First-principles data

Ca$_{7}$Sc$_{16}$VSe$_{32}$ (#12), (001) face
functional: r²SCAN
remark: may be polar
surface formation energy: 0.6 J m⁻²

RhCuAl$_{2}$ (#67)
functional: r²SCAN
total magnetic moment per atom: 0.0 μ_B/atom

YCu$_{9}$Sn$_{2}$ (#127)
functional: r²SCAN
bulk modulus K: 127 GPa

Cs$_{4}$CaBr$_{6}$ (#167)
functional: r²SCAN+rVV10
atomic volume: 41 Å^3/atom

LiSrP (P63/mmc)
functional: r²SCAN+rVV10
elongation of the equilibrium morphology: 1.24
flatness of the Wulff construction: 1
Wulff area fraction of the main facet family: 40 %
weighted surface energy of the Wulff shape: 0.87 J m⁻²
formation energy ΔE$_{f}$ for a 5 nm crystallite: -1.012 eV atom⁻¹
Wulff crystal sphericity: 0.947

D019 GdAl$_{3}$, (20-21) face
functional: r²SCAN
surface formation energy: 1.3 J m⁻²

Cu$_{2}$C$_{3}$S$_{3}$ (#2), (100) face
functional: r²SCAN
work function: 5.4 eV

LiAgGa2S4 (I-4)
functional: r²SCAN
r2SCAN high-frequency relative permittivity: 5.37

Cr$_{2}$GeC MAX phase (#194)
functional: r²SCAN
largest atomic magnetic moment: 1.94 μ_B
spontaneous magnetization: 0.00 T
spin polarization ratio at the Fermi energy (absolute value): 0.00 %
energy change from FM to the most stable non-FM ordering: -52 meV per magnetic atom

VFe$_{4}$Co (#123)
functional: r²SCAN
atomic volume: 12 Å^3/atom

Nd(HCO$_{2}$)$_{3}$ (#160), (11-20) face
functional: r²SCAN+rVV10
remark: 4f levels left out
electron affinity (semilocal DFT): 2.27 eV
E$_{vac}$ − E$_{VBM}$ (semilocal DFT): 6.94 eV

Ca$_{3}$Y$_{2}$Si$_{3}$O$_{12}$ (#62)
functional: r²SCAN
atomic volume: 13 Å^3/atom

Ti6ZnGa (Pm-3), (100) surface
functional: r²SCAN
surface formation energy: 2.0 J m⁻²

BaAl$_{3}$Sn (#107), (103) face
functional: r²SCAN
surface formation energy: 0.6 J m⁻²

Hf$_{8}$BN$_{7}$ (#225)
functional: r²SCAN
E$_{f}$: -1.8 eV atom⁻¹

PbZrO$_{3}$ (#55)
functional: HSE06, of the electrons alone, at long wavelengths
birefringence: 0.047
index of refraction: 2.290
expt.: refractive index = 2.18 (at 589 nm, middle principal value)

Ta$_{3}$GaC$_{2}$ (#194), (0001) face
functional: the study of adsorption in HSE06+D4 (starting from r²SCAN's structures)
energy of adsorption of hydrogen from D4-corrected HSE06: -1.59 eV
energy of adsorption of nitrogen from D4-corrected HSE06: -2.39 eV
HSE06-D4 adsorption energy of H relative to that of N: 0.793 eV

tsumoite (BiTe), (0001) face
functional: r²SCAN+rVV10
surface formation energy: 0.1 J m⁻²

Zr2AlC MAX phase (P63/mmc), dilute Ga solute
functional: r²SCAN
dissolution energy of gallium at saturation: 0.11 eV
Ga-induced volume change per dopant atom: -0.6 Å³

Ca$_{4}$ZrN$_{4}$ (#2)
functional: HSE
atomic volume: 17 Å^3/atom

GdCoGa$_{2}$ (#65)
functional: r²SCAN
shear modulus G: 48 GPa
E-modulus: 122 GPa

SrMg$_{9}$Zn$_{2}$ (#141)
functional: r²SCAN
atomic volume: 23 Å^3/atom

Cs$_{2}$Th$_{3}$Te$_{6}$ (#12)
functional: r²SCAN+rVV10
total magnetic moment per atom: 0.0 μ_B/atom

Cs$_{2}$MgTe$_{2}$ (#72)
functional: r²SCAN+rVV10
total magnetic moment per atom: 0.0 μ_B/atom

Ba$_{2}$InO$_{4}$ (#139)
functional: r²SCAN
E$_{f}$: -2.3 eV atom⁻¹

CaNi$_{2}$Si$_{2}$ (#139)
functional: r²SCAN
bulk modulus K: 114 GPa

ScTi$_{2}$TaRu$_{4}$ (#123), neutral Ta vacancy defect (VTa), at the Ta-rich extreme
functional: r²SCAN
defect formation energy: 3.8 eV

Li5YS4 (Immm), (011) surface
functional: r²SCAN
remark: may be polar
surface formation energy: 0.6 J m⁻²

InSbSe (Pnma)
functional: HSE06 with spin-orbit coupling where it matters, averaged at 300 K, over all directions
avg. m$_{h}$* at the HSE06 level: 0.53 mₑ

LaIn3S6 (P21/m)
functional: r²SCAN
hydrogenic donor binding energy: 7.8 meV
effective Bohr radius of a hydrogenic donor: 44.2 Å
effective static dielectric constant seen by a point charge: 20.8

Cs2BeTe2 (Ibam)
functional: r²SCAN+rVV10
total magnetic moment per atom: 0.0 μ_B/atom

Ho$_{5}$Tl$_{4}$ (#193), (30-32) face
functional: r²SCAN
surface formation energy: 1.1 J m⁻²